Crystal, Symmetry, Method, Average Ru-site bond length (12 nearest neighbors) [Å]
NiRu3W2, Cm, r²SCAN, 2.699